First-principles data

When a neutral native Cu interstitial (Cu(i)) in CuSi2P3 in No. 156 (24 atoms/cell) is calculated with DFT (PBEsol), the DOS near EF (about ±0.4 eV) is 0.353 states/eV per atom. We ran r2SCAN meta-GGA on a substitutional S impurity at the Se site (S(Se)) (next to 1 Hf and 2 Ta) in a sheet of PtTaHfSe6 (1 out of 18) (remark: doubtful) and found that its DOS near EF (about ±0.4 eV) is 0.345 states/eV per atom. We ran DFT-LDA on a substitutional B impurity at the Si site (B(Si)) in ordered Sn0.25Si0.25Ge0.5 in No. 160 (1 out of 7) and found that its DOS near EF (about ±0.4 eV) is 0.112 states/eV per atom. We ran DFT (PBE) on a substitutional Al impurity at the Si site (Al(Si)) (site 4 of 4) in PdPt2IrSi4 in No. 6 (x_Al = 12.5%) and found that its DOS near EF (about ±0.4 eV) is 0.234 states/eV per atom. We ran rev-vdW-DF2 on BiPtSb in No. 146 and found that its DOS near EF (about ±0.4 eV) is 0.252 states/eV per atom. We ran DFT-LDA on CrB-type niobium monoboride and found that its DOS near EF (about ±0.4 eV) is 0.235 states/eV per atom. When Al5N2P2As in No. 160 is calculated with AM05, the DOS near EF (about ±0.4 eV) is 0.070 states/eV per atom. When NbTiZr in No. 187 is calculated with LDA (VWN), the DOS near EF (about ±0.4 eV) is 1.459 states/eV per atom. When a substitutional Se impurity at the S site (Se(S)) (3-fold site) in SnMo6S8 Chevrel phase (x_Se = 12.5%) is calculated with revTPSS (remark: doubtful), the DOS near EF (about ±0.4 eV) is 0.467 states/eV per atom. We ran DFT (PBE) on Zr substituting for Ta in Hf2TaNbN4 in P3m1 (1 in 4) and found that its DOS near EF (about ±0.4 eV) is 0.293 states/eV per atom. We ran revPBE+D3(BJ) on neutral N on the C site (N(C)) (site 2 of 2) in Hf4C3N in No. 166 (32 atoms/cell) and found that its DOS near EF (about ±0.4 eV) is 0.180 states/eV per atom. When a substitutional Ti impurity at the Hf site (Ti(Hf)) in AuHf2 in No. 139 (1-in-18 doping, with -0.75% equibiaxial strain parallel to (001)) is calculated with r2SCAN+SOC, the DOS near EF (about ±0.4 eV) is 0.427 states/eV per atom. We ran r2SCAN meta-GGA on BeCu3O4 in P3m1 and found that its DOS near EF (about ±0.4 eV) is 0.778 states/eV per atom and its max. atomic spin moment ms is 0.001 Bohr magnetons. We ran r2SCAN meta-GGA on a neutral vacancy on the N sublattice (V(N)) (next to 3 Mo and 1 W) in ordered W0.5Mo0.5N in No. 156 (36 atoms/cell) and found that its DOS near EF (about ±0.4 eV) is 0.638 states/eV per atom. When Al2NiCo in No. 123 is calculated with DFT (PBEsol), the DOS near EF (about ±0.4 eV) is 0.553 states/eV per atom. When a neutral C-on-N antisite in Hf2TiCN2 in I4/mmm (30-atom cell) is calculated with DFT (PBE), the DOS near EF (about ±0.4 eV) is 0.263 states/eV per atom.